Cl-terminated Si(110), reaction GeCl2(g) + Cl* → GeCl3* (insertion in a surface bond) at a surface Si atom, cell cross-section 1.25 nm² parallel to the surface | transition-state theory on HSE06-D3(BJ)//r2SCAN+rVV10 with a ωB97M-V cluster correction (remark: not checked against measurements; includes the strain of a crowded layer) | log10 of the rate constant of crossing the barrier in s⁻¹ (from the adsorbed state, 800 °C) 1.1 | log10 of the rate constant of crossing the barrier in s⁻¹ (from the adsorbed state, 1000 °C) 2.8
α-cristobalite SiO2(101) with 4.9 Q3 silanols (single Si-OH) per nm², reaction Ga-O-H* + HfCl4 → Ga-O-HfCl3* + HCl (next cycle's ligand exchange; following O-H* + GaMe3 → O-GaMe2* + CH4 and then O-GaMe2* + H2O → O-GaMe(OH)* + CH4 and then O-GaMe(OH)* + H2O → O-Ga(OH)2* + CH4; the grafted Ga is bonded to one O and one OH of the surface), cell cross-section 1.63 nm² parallel to the surface | transition-state theory on HSE06-D3(BJ)//r2SCAN+rVV10 (remark: r2SCAN+rVV10 missed its lab check on barriers; the products lie above the transition state) | log10 of the rate constant of crossing the barrier in s⁻¹ (from the adsorbed state, 100 °C) -0.1 | log10 of the rate constant of crossing the barrier in s⁻¹ (from the adsorbed state, 200 °C) 2.7 | log10 of the rate constant of crossing the barrier in s⁻¹ (from the adsorbed state, 300 °C) 4.6 | log10 of the rate constant of crossing the barrier in s⁻¹ (from the adsorbed state, 400 °C) 5.9
Si(110) with all other surface sites terminated by H, reaction F* + H* → HF(g) (recombinative desorption) at two bonded surface atoms (Si-F and Ge-H), calculated in a cell of 1.25 square nanometers | transition-state theory on r2SCAN+rVV10 (remark: this method missed its lab check on barriers; the products lie above the transition state) | log10 of the rate constant of crossing the barrier in s⁻¹ (400 °C) -7.1 | log10 of the rate constant of crossing the barrier in s⁻¹ (600 °C) -2.4 | log10 of the rate constant of crossing the barrier in s⁻¹ (800 °C) 0.6 | log10 of the rate constant of crossing the barrier in s⁻¹ (1000 °C) 2.6